{"compound": "diffusion of Mo along a Σ9 (114)[1-10] symmetrical tilt grain boundary in body-centred cubic W", "method": "r²SCAN", "remark": "this method missed its lab check", "segregation energy from its most stable site in bulk W (negative if bound) [eV]": -0.20}